Simulation summary

Within HSEsol, B3N2As (C222) is found to have a calculated band gap of 1.57 eV.
NbNaRb₂O₄ (#121) was studied in DFT (PBEsol), where its calculated band gap equals 3.25 eV.
PbZnAg₂Te₄ (#121) (pressurized to 1 GPa) was studied in hybrid DFT (HSE06), where its calculated band gap equals 0.00 eV.
WSn3S5Se3 (Pm) was studied in HISS, where its calculated band gap equals 0.00 eV.